Formula  Space group  Method  Formation enthalpy [eV atom⁻¹]  expt.
TmCuO2  R-3m  DFT (r2SCAN)  -2.67  -
Mo2SiSe2S4  P3m1, No. 156  optB86b-vdW  -0.74  -
FeMg2LiO4  Pmn2_1, No. 31  r2SCAN+U+rVV10  -2.40  -
Sn5Ti4O18  P321, No. 150  DFT (r2SCAN)  -2.45  -
LiNaKP7  Pbca, No. 61  DFT (r2SCAN)  -0.43  -
YZnAsO  R-3m  r2SCAN+rVV10  -2.05  -
MgTiB4  P6/mmm  DFT (r2SCAN)  -0.62  -
BaN2  C2/c  r2SCAN+rVV10  -0.76  formation enthalpy -172 kJ/mol